HSEsol run on Li3NiCoMnO6 (C2) finished: Ni spin moment = 1.66 Bohr magnetons, Mn spin moment = 2.60 Bohr magnetons